DFT results

Within HSE06 hybrid DFT, SnGe2N4 (P2_1/m) is found to have a calculated energy gap of 2.6 eV.
The (0001) surface plane of Rh3Si2 (P-3m1) (10.1 Å thick film) was studied in DFT (PBEsol), where its avg. NN distance r_NN equals 2.393 Å, its geometric slab thickness excluding atomic radii equals 8.115 Å and its separation of the closest pair of atoms equals 2.350 Å.
The (10-10) surface plane of hexagonal close-packed ruthenium (7.1 Å thick film) was studied in DFT (PBE), where its specific surface energy equals 2.9 J/m2.
Within LAK, a neutral K-on-Rb antisite in RbKSn2O3 (R-3m) (under +1% of biaxial strain in the (0001) plane (on the ordered crystal's own axes), 28-atom cell, from the pure elements) (remark: doubtful: it includes the strain energy of another functional's geometry) is found to have a defect formation energy of -0.1 eV.
Within SevenNet-0 (machine-learned potential), a neutral Se vacancy (V(Se)) in bismuth oxyselenide (Bi2O2Se) (I4/mmm) (25-atom supercell, referenced to the pure elements) is found to have a defect formation energy of 1.6 eV.
Bi substituting for Ca in CsCaCl3 (Cmmm) (under -1.5% of biaxial strain in the (110) plane (on the ordered crystal's own axes), 1 in 6) was studied in DFT (PBE), where its substitution energy E_sub equals 6.0 eV.
MgO (Fm-3m) was studied in DFT (PBEsol), where its Voigt–Reuss–Hill shear modulus equals 124.9 GPa, its VRH Young's modulus equals 293.5 GPa, its C11 equals 285.3 GPa, its C12 equals 83.23 GPa, its C44 equals 143.9 GPa and its polycrystalline Poisson's ratio ν (Hill average) equals 0.175. Experiment gives MgO (Fm-3m) a shear modulus of 132 GPa (periclase, 298 K, polycrystalline average), a Young's modulus of 320 GPa (cubic), a C11 of 289.2 GPa (single crystal, 298 K), a C12 of 92 GPa (cubic, single crystal, 298 K), a C44 of 156.13 GPa (single crystal, 298 K) and a Poisson's ratio of 0.18 (298 K).
The (11-20) surface plane of AuInSb2 (R3m) (4.5 Å thick film) was studied in DFT (PBEsol) (remark: doubtful), where its DOS within ~0.2 eV of E_F equals 0.385 states/eV per atom.
Within DFT-LDA, Ta on the Nb site (Ta(Nb)) in a sheet of Nb2CS2 (sublattice concentration 1/14) is found to have an E_vac − E_F of 5.7 eV.
InAl3P4 (P-43m) was studied in WC, where its mean atomic volume equals 22 Å³ per atom.
Within DFT (PBEsol), a neutral Ta vacancy (V(Ta)) in InTaScC (P-6m2) (cell size N_atoms = 32) is found to have a DOS within ~0.4 eV of E_F of 0.507 states/eV per atom.
Within rev-vdW-DF2, AgYCaGe (C2/m) (remark: doubtful: it includes the strain energy of another functional's geometry) is found to have an enthalpy of formation of -0.5 eV/atom.